Task: estimate the HSE06 result for AtCl<sub>5</sub>V<sub>2</sub> (space group Pm).
Answer: calculated smallest direct gap 2.06 eV

Q: What does r²SCAN+rVV10 give for In2KRbBr4 (space group P2/m)?
A: The electron m* (∥ c) is 0.39 m_0, the electron m* (∥ b) is 0.40 m_0 and the electron effective mass perpendicular to the bc plane is 0.67 m_0.

Task: estimate the HSE06 result for SrAg2ZrF8 (space group Pmmm).
Answer: calculated energy gap 4.49 eV

Task: estimate the HSE06 result for CsAc(SeO4)2 (space group P-3).
Answer: calculated energy gap 5.99 eV

Q: What does r²SCAN+rVV10 give for Cl<sub>6</sub>Pb<sub>2</sub>Zn (space group C2/c)?
A: The band center ε_3p − E<sub>VBM</sub> of occupied Cl states is -1.72 eV.

Task: estimate the r²SCAN+rVV10 result for CaS<sub>2</sub>Se<sub>2</sub>Y<sub>2</sub> (space group P2/m).
Answer: energy above the convex hull 38 meV/atom, cohesive energy E<sub>c</sub> 5.52 eV per atom and mass density 3.91 g/cc

Task: estimate the r²SCAN+rVV10 result for Cs2Pu3S6 (space group C2/m).
Answer: energy above the convex hull 0.0 meV/atom, cohesive energy E<sub>c</sub> 4.76 eV per atom, mass density 5.61 g/cc and spin-orbit-corrected formation energy per atom -1.926 eV per atom

Q: What does HSE06 give for InNaSe<sub>2</sub> (space group R-3m)?
A: The calculated energy gap is 1.84 eV.

Task: estimate the r2SCAN result for Ge<sub>2</sub>MnPd<sub>3</sub> (space group Pnma).
Answer: magnetization M 0.66 μ_B/atom

Task: estimate the r2SCAN result for CuNbTaTe<sub>4</sub> (space group Pm).
Answer: elastic stiffness constant C<sub>11</sub> 128 GPa, elastic stiffness constant C<sub>12</sub> 37.0 GPa, elastic stiffness constant C<sub>13</sub> 32.7 GPa, elastic stiffness constant C<sub>22</sub> 87.9 GPa, elastic stiffness constant C<sub>23</sub> 47.5 GPa and elastic stiffness constant C<sub>33</sub> 114 GPa

Task: estimate the r²SCAN+U result for FMn<sub>2</sub>O<sub>3</sub> (space group Imma).
Answer: Mn 3d orbital occupancy per atom 4.8, band center ε_3d − E<sub>VBM</sub> of occupied Mn states -3.97 eV, O 2p orbital occupancy per atom 5.0, band center ε_2p − E<sub>VBM</sub> of occupied O states -3.17 eV, F 2p orbital occupancy per atom 5.6 and band center ε_2p − E<sub>VBM</sub> of occupied F states -5.16 eV

Task: estimate the r2SCAN result for Pt5Cu (space group C2/m).
Answer: ΔH<sub>f</sub> -0.08 eV per atom

Q: What does r2SCAN give for CaLa2Rh9 (space group R-3m)?
A: The La NQCC (absolute value) is 2.79 MHz and the highest ν<sub>NQR</sub>(La) is 0.598 MHz.

Task: estimate the r2SCAN result for CeAsS (space group Pnma).
Answer: Ce 5d orbital occupancy per atom 1.9, Ce 4f orbital occupancy per atom 1.2, Ce 4f-band center vs. E<sub>F</sub> (occupied states) -0.43 eV, As 4s orbital occupancy per atom 1.7, As 4s-band center vs. E<sub>F</sub> (occupied states) -10.85 eV and As 4p orbital occupancy per atom 3.3

Q: What does r2SCAN give for La2PdAgGe2 (space group P-6m2) (remark: metallic, and in good metals electrons carry most of the heat)?
A: The Pugh's ductility index (B/G) is 2.41, the speed of sound (longitudinal) is 4.17 km/s, the transverse acoustic velocity is 2.15 km/s, the Debye-averaged speed of sound is 2.41 km/s, the Debye temperature T<sub>D</sub> is 250 K and the theoretical minimum κ<sub>L</sub> is 0.57 W/(m·K).

Q: What does r2SCAN give for RuSiY (space group Pnma)?
A: The Y 4d orbital occupancy per atom is 2.1, the Y 4d-band center vs. E<sub>F</sub> (occupied states) is -2.35 eV, the Ru 4d orbital occupancy per atom is 7.5, the Ru 4d-band center vs. E<sub>F</sub> (occupied states) is -2.21 eV, the Si 3p orbital occupancy per atom is 2.8 and the Si 3p-band center vs. E<sub>F</sub> (occupied states) is -3.16 eV.